With r2SCAN+rVV10, we obtain for Hg2Ge2O7 [Fd-3m] a transport spin polarization (negative if minority spins dominate) of -100 %, a root-mean-square band velocity at EF of 0.93 10⁵ m/s, a minimum plasma energy ħω_p over all directions of 1.06 eV, a ρ × λ of 43.4 10⁻¹⁶ Ω m², a (ρλ)_min (best transport axis) of 43.4 10⁻¹⁶ Ω m² and a ρ0λ along the worst transport axis of 43.4 10⁻¹⁶ Ω m².
Calculations on W2CuGaAl4 [P-4m2] with r2SCAN yield a cell volume per atom of 14 Å^3/atom.
With r2SCAN, we obtain for Ta6O(031) [Fddd] a specific surface energy of 2.2 J m-2.
Calculations on Co5Pt4 [Fm-3m] with r2SCAN yield a ρ of 15.09 g/cm^3, an energy relative to competing phases of 99 meV atom⁻¹, an E_coh of 5.19 eV/atom and a total density of states (TDOS) at EF of 0.75 per eV per atom.
Calculations on OsGa2 [Fddd] with HSEsol yield a cell volume per atom of 14 Å^3/atom.
Calculations on Na3CaFe2(PO4)3 [C2/m] with r2SCAN+U yield a compression modulus of 93 GPa.
Calculations on Ni3InGe2 [P6/mmm] (compare: mixture) with PBEsol yield a PBEsol equilibrium volume of 14.57 Å^3/atom and a formation energy calculated with the PBEsol functional of -0.332 eV/atom.
With r2SCAN, we obtain for CoFe3S4 [P-42m] a cell volume per atom of 19 Å^3/atom.